Computed values

C dangling bond (backed by three C, a C on a Si site of the top layer) with added NH2 near the interface of SiO2 on the polar faces of 4H-SiC (model 4), 1.1 Å into the 4H-SiC from interface 1, the Si face, (0001), of 4H-SiC against SiO2; HSE06 hybrid DFT (remark: one site in one model; the site was built around H, so may be tight; a lower structure may be missing; its depth differs with its charge; not checked against measurements); NH2-radical binding energy (bound if >0), q = 0 before and after binding 3.19 eV; binding energy (positive if bound) relative to a free NH2 radical (Fermi level at mid-gap of 4H-SiC) 3.19 eV; binding energy (positive if bound) relative to a free NH2 radical (Fermi level at the CBM of 4H-SiC) 3.19 eV
Ge_2O≡Ge• dangling bond with added NH2, near the GeO2/Ge(001) interface, 0.8 Å into the Ge from interface 1; HISS (remark: one site in one model; the site was built around H, so may be tight; a lower structure may be missing; the passivant also bonds to other atoms; its depth differs with its charge; not checked against measurements); NH2-radical binding energy (bound if >0), q = 0 before and after binding 3.40 eV; ΔE_b (positive if bound) relative to a free NH2 radical for E_F = E_VBM(Ge) 3.33 eV; binding energy (positive if bound) relative to a free NH2 radical, Fermi level at mid-gap of Ge 3.40 eV; binding energy relative to an isolated NH2 radical (positive if bound), E_F at the Ge conduction-band minimum 2.99 eV
Ge_3≡Ge• + NH2 near the Al2O3/Ge(001) interface, 0.5 Å into the Ge from interface 2, the lower (001) face of Ge against Al2O3; r2SCAN meta-GGA (remark: one site in one model; the site was built around H, so may be tight; a lower structure may be missing; its depth differs with its charge; not checked against measurements); NH2-radical binding energy (bound if >0), q = 0 before and after binding 2.79 eV; ΔE_b (positive if bound) relative to a free NH2 radical for E_F = E_VBM(Ge) 2.66 eV; binding energy (positive if bound) relative to a free NH2 radical, Fermi level at mid-gap of Ge 2.53 eV; binding energy relative to an isolated NH2 radical (positive if bound), E_F at the Ge conduction-band minimum 2.40 eV